Computed values

the gas-phase dissociative electron attachment e⁻ + MoCp(allyl) → MoCp + allyl⁻ by r2SCAN-D4//ωB97X-D3(BJ) (remark: not checked against measurements; a ground state's spin is unsure) => reaction threshold energy from thermochemistry at 0 K 3.09 eV
gas-phase dissociative ionization e⁻ + Ru(dmbd)(CO) → Ru(CO) + dmbd⁺ + 2 e⁻, dmbd: 2,3-dimethylbutadiene by B2GP-PLYP-D3(BJ)//ωB97X-D3(BJ) (remark: not checked against measurements) => reaction threshold energy from thermochemistry at 0 K 11.41 eV
the gas-phase ion-pair formation e⁻ + YCl3(NH3) → YCl3⁻ + NH3⁺ + e⁻ by ωB97M-V//ωB97X-D3(BJ) (remark: not checked against measurements) => reaction threshold energy from thermochemistry at 0 K 10.13 eV
gas-phase dissociative ionization e⁻ + SiPhF2 → SiF2⁺ + Ph + 2 e⁻ by B2GP-PLYP-D3(BJ)//ωB97X-D3(BJ) (remark: not checked against measurements) => reaction threshold energy from thermochemistry at 0 K 12.92 eV
gas-phase ion-pair formation e⁻ + AlMeCl → AlCl⁺ + CH3⁻ + e⁻ by B2GP-PLYP-D3(BJ)//ωB97X-D3(BJ) (remark: not checked against measurements) => reaction threshold energy from thermochemistry at 0 K 10.62 eV
the gas-phase dissociative ionization e⁻ + Mo(PH3) → Mo + PH3⁺ + 2 e⁻ by B2GP-PLYP-D3(BJ)//ωB97X-D3(BJ) (remark: not checked against measurements; a species has a lower, rearranged form) => reaction threshold energy from thermochemistry at 0 K 9.93 eV
gas-phase dissociative ionization e⁻ + Ru(allyl)(CO)3 → Ru(allyl)(CO)2⁺ + CO + 2 e⁻ by B2GP-PLYP-D3(BJ)//ωB97X-D3(BJ) (remark: not checked against measurements) => reaction threshold energy from thermochemistry at 0 K 8.57 eV
the gas-phase dissociative electron attachment e⁻ + PH2(OH) → PH2 + OH⁻ by r2SCAN-D4//ωB97X-D3(BJ) (remark: not checked against measurements) => reaction threshold energy from thermochemistry at 0 K 1.96 eV